{"compound": "zinc oxide", "space_group": "P6_3mc", "system": "B4 phase, fixed isotropic pressure 4 GPa, tensile axis [2-1-10], all other stresses relaxed, hydrostatic state as the reference for stress and strain", "method": "r2SCAN", "distance between the Zn-O neighbours that the load stretches most (at 12.5% tensile strain) [Å]": 1.983, "distance between the Zn-O neighbours that the load stretches most (at 15% tensile strain) [Å]": 1.990, "distance between the Zn-O neighbours that the load stretches most (at 15.4% tensile strain) [Å]": 1.992, "distance between the Zn-O neighbours that the load stretches most (at 15.8% tensile strain) [Å]": 1.993, "distance between the Zn-O neighbours that the load stretches most (at 17.5% tensile strain) [Å]": 1.999}